| Formula | System | Functional | Remark | Result |
|---|---|---|---|---|
| the reaction Ru(PhEt)(chd)* → Ru(cyclo[C(CHCH3)CHCHCHCHCH])(chd)* + H* on Ru(10-11) | PhEt: ethylbenzene, chd: 1,3-cyclohexadiene | harmonic transition-state theory on optB88-vdW//rev-vdW-DF2 | the same calculation in rev-vdW-DF2 missed its lab check on barriers; an adsorbate's ring lies on the surface, and has nearly left its metal | log10 of the backward rate constant in s⁻¹ (300 °C, per site at unit coverages) -20.3 |
| NH3* + F* → NH2* + HF* on Ir(100) | - | harmonic transition-state theory on optB88-vdW//rev-vdW-DF2 | the same calculation in rev-vdW-DF2 missed its lab check on barriers | log10 of the backward rate constant in s⁻¹ (300 °C, per site at unit coverages) 4.9 |
| the reaction NiCl2* → NiCl* + Cl* on Ni/Si-terminated NiSi(111) precovered with 2.6 Si per nm² | 1.16 nm² cell | harmonic transition-state theory on RPBE//rev-vdW-DF2 | - | log10 of the backward rate constant in s⁻¹ (300 °C, per site at unit coverages) 3.4; log10 of the reaction probability per collision from the gas (300 °C) 0.0 |
| elementary step Ni(C2H5)Cl* + * → Ni(C2H4)Cl* + H* on Ni2Al3(10-11) with Al termination | - | harmonic transition-state theory on RPBE//rev-vdW-DF2 | a bond is so stretched that an adsorbate may be little more than its pieces; the barrier may be too low, as DFT didn't follow the whole path | log10 of the backward rate constant in s⁻¹ (300 °C, per site at unit coverages) 8.3 |
| AlH(CH3)2* dissociation to Al(CH3)2* and H* on the Al/Ni-terminated NiAl(110) surface at a preadsorbed CH2CHCH2 coverage of 3.2 nm⁻² | slab area 0.94 × 10⁻¹⁴ cm² per cell | harmonic transition-state theory on rev-vdW-DF2 | this method missed its lab check on clean surfaces' barriers; the layer rearranges into a lower form than its reference | log10 of the backward rate constant in s⁻¹ (300 °C, per site at unit coverages) 10.0 |
| the reaction SiH4* → SiH3* + H* on Mo(321) precovered with 7.2 Cl per nm² | 1.11 nm² cell | harmonic transition-state theory on r2SCAN+rVV10//rev-vdW-DF2 | the same calculation in rev-vdW-DF2 missed its lab check on clean surfaces' barriers | log10 of the backward rate constant in s⁻¹ (300 °C, per site at unit coverages) -1.6; log10 of the reaction probability per collision from the gas (300 °C, if the layer doesn't block it) 0.0 |
| SiBrI3* scission to SiBrI2* + I* on Si-terminated ZrSi2 (021) (axis convention c < a < b) | - | harmonic transition-state theory on optB88-vdW//rev-vdW-DF2 | the same calculation in rev-vdW-DF2 missed its lab check on barriers; no saddle, as the path falls straight to the products | log10 of the backward rate constant in s⁻¹ (300 °C, per site at unit coverages) -1.7; log10 of the reaction probability per collision from the gas (300 °C) 0.0 |
| reaction Si2H6* + F* → SiH3SiH2* + HF* on Si-terminated PtSi(011) (axes b < a < c) precovered with 5.1 F per nm² | slab area 1.58 × 10⁻¹⁴ cm² per cell | harmonic transition-state theory on optB88-vdW//rev-vdW-DF2 | the same calculation in rev-vdW-DF2 missed its lab check on clean surfaces' barriers; the surface itself rearranges; only an estimate, as no saddle converged | log10 of the backward rate constant in s⁻¹ (300 °C, per site at unit coverages) 1.8 |